ordered In₀.₅Al₁.₅NP (space group P3m1, trigonal) was studied in r²SCAN, where its volume equals 16 Å³ per atom.

C₄MoTaV₂ (space group R3m, rhombohedral) was studied in SOGGA11, where its volume equals 10 Å³ per atom.

Within GGA-PBEsol, Si₂SnSr₂ (space group P2/m, monoclinic) is found to have a volume of 26 Å³ per atom.

Within r2SCAN+SOC, Sc2PbGe (space group Pm) is found to have a volume of 22 Å³ per atom.

Within GGA-PBEsol, Ga₄NP₃ (space group R3m, rhombohedral) is found to have a volume of 18 Å³ per atom.

Within GGA-PBEsol, Ga₃Sr (space group R3̄m, rhombohedral) is found to have a volume of 23 Å³ per atom.

Within HSEsol, HfNTa (space group P4/nmm, tetragonal) is found to have a volume of 14 Å³ per atom.

Within HSE, Nb₂P₄TiW (space group Pmm2, orthorhombic) is found to have a volume of 15 Å³ per atom.

Pb₃SSeTe₂Zn (space group Pm, monoclinic) (under uniaxial strain of -2.4% in the [001] direction) was studied in r²SCAN, where its volume equals 31 Å³ per atom.

CMgY₃ (space group Pm3̄m, cubic) was studied in r²SCAN, where its volume equals 25 Å³ per atom.

AuPd₂Sn₂ (space group P3̄m1, trigonal) was studied in PET-OMat-S (machine-learned potential), where its volume equals 20 Å³ per atom.

W4Nb2C3Si3 (space group P3m1) was studied in r²SCAN, where its volume equals 13 Å³ per atom.

CuAu-I Ga₀.₅Al₀.₅As ((100)-plane biaxial strain: -1.5%) was studied in GFN1-xTB (tight binding), where its volume equals 22 Å³ per atom.

BaSbY (space group P4/nmm, tetragonal) was studied in r²SCAN, where its volume equals 37 Å³ per atom.

Within HISS, Al₃Cr (space group I4/mmm, tetragonal) is found to have a volume of 15 Å³ per atom.

ordered In₂.₅Ga₀.₅P₂Bi (space group P3m1, trigonal) was studied in GGA-PBEsol, where its volume equals 28 Å³ per atom.